TaMn2Co3 (Cmmm), (010) surface, 18.5 Å film by r2SCAN → density of states within about 0.2 eV of the Fermi level 0.449 states/eV per atom, spin polarisation near the Fermi level 33.04 %, largest spin moment on one atom 3.791 μB
monoclinic ordered InTe$_{0.5}$S$_{0.5}$ (Cm) by rev-vdW-DF2 → volume 31 Å³ per atom
PtTa2Te3Se3 (Cm) by r²SCAN+rVV10 → volume 25 Å³ per atom
hexagonal Bi$_{2}$O$_{9}$Si$_{3}$ (P6$_{3}$/m), substitutional Ir impurity at the Si site, sublattice concentration 1/6 by TASK → net spin moment of the cell 0.996 μB, largest spin moment on one atom 0.626 μB
hexagonal Au$_{3}$Ga$_{6}$Sr$_{2}$ (P$\bar{6}$2m) by MACE-MPA-0 (machine-learned potential) → shear modulus (Hill average) 21.00 GPa, Young's modulus (Hill average) 55.93 GPa, elastic constant C11 93.59 GPa, elastic constant C12 46.50 GPa, elastic constant C13 39.84 GPa, elastic constant C33 68.37 GPa
La8Zn (I4/mmm), (110) surface, 15.1 Å film by r²SCAN+SOC (remark: doubtful: it includes the strain energy of another functional's geometry) → surface energy 0.7 J/m²
orthorhombic Pd$_{12}$Sr (Immm) by r2SCAN → density of states within about 0.4 eV of the Fermi level 1.306 states/eV per atom
monoclinic AsSb$_{3}$Se$_{6}$ (P2$_{1}$/m) by rVV10 → volume 29 Å³ per atom
rhombohedral I$_{12}$RuY$_{7}$ (R$\bar{3}$), substitutional Lu impurity at the Y site (6-fold site), sublattice concentration 1/14 by HSE12s → net spin moment of the cell 2 μB, largest spin moment on one atom 0.139 μB
tetragonal Ni$_{3}$WZn$_{2}$ (P4/mmm), (1 1 0) facet, d$_{slab}$ = 11.3 Å by r²SCAN+rVV10 → work function 4.7 eV
orthorhombic AuLa$_{4}$Pt$_{3}$ (Pmm2), neutral La-site vacancy (next to 2 Au and 5 Pt), 32-atom supercell, elemental reference states by PET-OMat-S (machine-learned potential) → defect formation energy 2.8 eV
FeCo3B4 (Cmc21) by PBEsol → energy of formation -0.5 eV per atom
Sc3S2 (R-3m) by PBEsol → bulk modulus 89 GPa
rhombohedral PtSe$_{6}$Sn$_{2}$ (R$\bar{3}$), ultrathin sheet, layer number N = 1 by HSEsol → electron affinity 4.6 eV
tetragonal Ba$_{2}$PSb$_{2}$Sc$_{2}$ (I4/mmm), (1 0 0) facet, d$_{slab}$ = 9.8 Å by PBEsol → surface energy 0.7 J/m²
Mg6In2N (Fm-3m), (111) surface, 10.2 Å film by HSEsol → work function 3.8 eV
rhombohedral AgCu$_{2}$GaSc$_{4}$ (R$\bar{3}$m), substitutional Pd impurity at the Ag site, sublattice concentration 1/4 by HSE06 → density of states within about 0.4 eV of the Fermi level 0.549 states/eV per atom
orthorhombic Al$_{3}$Ca$_{2}$Ga$_{4}$Zn (C222) by PBEsol → density of states within about 0.4 eV of the Fermi level 0.231 states/eV per atom
trigonal CN$_{2}$O$_{2}$Sm$_{2}$ (P$\bar{3}$m1) by HSE06 → largest spin moment on one atom 4.878 μB
HfTaAg (P4/nmm), (100) surface, 13.5 Å film by MS-PBEl → work function 3.6 eV
triclinic C$_{4}$HfMoZr$_{2}$ (P$\bar{1}$), substitutional Ge impurity at the C site (next to 2 Hf, 1 Mo and 3 Zr), sublattice concentration 1/16 by r2SCAN → substitution energy 3.2 eV
GaAl5 (P-6m2), (11-20) surface, 8.5 Å film by r2SCAN (remark: doubtful) → density of states within about 0.2 eV of the Fermi level 0.345 states/eV per atom
Sr2RuRhSi2 (P-4m2) by SevenNet-0 (machine-learned potential) → shear modulus (Hill average) 19.65 GPa, Young's modulus (Hill average) 49.29 GPa, elastic constant C11 108.9 GPa, elastic constant C12 48.26 GPa, elastic constant C13 21.80 GPa, elastic constant C33 20.00 GPa
tetragonal FeRhTa$_{4}$ (P4/mcc), (1 0 1) facet, d$_{slab}$ = 5.9 Å by SevenNet-0 (machine-learned potential) → surface energy 2.4 J/m²
tetragonal BaRh$_{2}$Zn$_{2}$ (I4/mmm), (1 0 0) facet, d$_{slab}$ = 11.2 Å by r2SCAN (remark: doubtful) → density of states within about 0.2 eV of the Fermi level 0.594 states/eV per atom
trigonal AlCu$_{2}$FeO$_{4}$ (P$\bar{3}$m1), (11$\bar{2}$0) facet, d$_{slab}$ = 7.0 Å by HSE06 → net moment 0.6 μB per atom
tetragonal FrNa$_{2}$S$_{4}$Sb (I$\bar{4}$2m), (1 0 0) facet, d$_{slab}$ = 7.3 Å by HSE06 → surface energy 0.2 J/m²
GeScTe, (100)-cut slab, roughly 10 angstroms thick, using the ordered phase's crystallographic axes by HSE06 → work function 4.5 eV
orthorhombic AuLa$_{2}$Pd$_{4}$Sb$_{3}$ (C222), substitutional Pt impurity at the Pd site (site 2 of 3), sublattice concentration 1/12 by PET-OMAD-S (machine-learned potential) (remark: doubtful: it relaxed to a cell whose proportions differ from the given one's by over 8%) → substitution energy 0.1 eV
monoclinic AuHgNi$_{10}$ (C2/m) by HSE06 (remark: doubtful: the cell isn't fully relaxed) → energy of formation -0.1 eV per atom
tetragonal AlRh$_{3}$ (P4/mbm) by r2SCAN → density of states within about 0.4 eV of the Fermi level 0.801 states/eV per atom
cubic ordered Hf$_{0.5}$Zr$_{0.5}$Zn$_{2}$ (F$\bar{4}$3m), substitutional Al impurity at the Zn site, sublattice concentration 1/16 by r2SCAN → substitution energy -0.6 eV